amorphous TiO2 with 4.1×10¹⁴ OH/cm², bis(ethylcyclopentadienyl)ruthenium adsorbed, 1.46 nm² periodic slab, gas held at 10 Pa; transition-state theory on HSE06-D3(BJ)//r2SCAN+rVV10 (remark: not checked against measurements; one patch of a glass that a learned potential made); log10 of the equilibrium site occupancy (fraction of sites) by the intact molecule at 250 °C, neglecting reactions -0.5
Si(001)-(2×1)-H surface with the in-plane lattice strained −3.0% from its unstrained value, reaction Si3H8(g) + H* → SiH3* + Si2H6(g) (exchange with a surface group; the molecule's Si atom gives one of its own H atoms to the leaving group, and takes the surface's) at a surface Si atom, 2.22 nm² supercell; transition-state theory on ωB97M-V//r2SCAN+rVV10 (remark: not checked against measurements; a higher saddle may lie on the way; a lower path may exist); log10 k (s⁻¹) for barrier crossing from the adsorbed state, 800 °C 3.8; log10 k (s⁻¹) for barrier crossing from the adsorbed state, 1000 °C 5.3
organosilicate glass (SiCOH) with one methyl group to each Si (modelled as Si22C22O33H66), one Ar atom, at one cell's bottleneck, centred 1.87 Å from the nearest atom of the undisturbed glass, closest contact Ar to H 2.63 Å, at the transition state; r2SCAN+rVV10 (remark: the glass is a bond-switching model); Ar Bader charge -0.01 e; maximum atomic displacement of the glass 1.40 Å; distortion energy of the glass matrix 0.20 eV
solid HfF4 (C2/c), etch reaction HfF4(s) + 4 C2H6(g) → Hf(C2H5)4(g) + 4 HF(g); RPBE//r2SCAN+rVV10 (remark: only r2SCAN+rVV10 has a lab check's verdict); overall ΔE per removed atom 10.63 eV
amorphous-phase InGaZnO4, Zn atom (bonded to 4 O; 2.76 Å from the defect) at an O vacancy (charge +2; the missing O was bonded to 1 In, 1 Ga and 1 Zn; nearest metals In at 2.2 Å, Ga at 2.4 Å, Zn at 2.7 Å, Zn at 2.8 Å and In at 3.2 Å); r2SCAN (remark: such values missed their lab check; a learned potential made the glass); QCC C_Q for Zn-67 19.2 MHz; asymmetry parameter η of the electric field gradient tensor 0.58
the reaction C2H2* → CHC* + H* on Mo(110) precovered with 10.7 O per nm², 1.12 nm² cell; harmonic transition-state theory on rev-vdW-DF2 (remark: this method missed its lab check on clean surfaces' barriers; the layer rearranges into a lower form than its reference; the layer has a lower arrangement that the search missed; the layer rearranges into a higher form than its reference, and a lower one may exist); log10 of the backward rate constant in site⁻¹ s⁻¹ at 300 °C and unit coverages 5.7
vitreous HfO2, reaction Hf-O + H2O → Hf-OH + H-O of one molecule with one Hf-O bond, single representative site, r(Hf–O) = 2.21 Å, 6 O on the attacked Hf, 4 Hf on the leaving O, angles to the bond 92°/97°/121°; PBE0-D3(BJ) on r2SCAN+rVV10 geometries (remark: not checked against measurements; a learned potential made the glass; other bonds change too; the search is unsure in glasses with a metal); encounter complex energy relative to the infinitely separated molecule and glass 1.05 eV
amorphous Si3N4 with surface densities of 4.3 NH2 and 4.3 NH per nm², bis(ethylcyclopentadienyl)ruthenium adsorbed on a full inhibitor layer of acetylacetone (enol) (bound by Hacac + NH2* → C5H7O2* + NH3; 3.4 per nm²), less one molecule per cell,, surface cell area 1.16 nm²; optB88-vdW//r2SCAN+rVV10 (remark: not checked against measurements; one patch of a glass that a learned potential made; the slab has a lower form); molecular ΔE_ads (negative for binding) -1.09 eV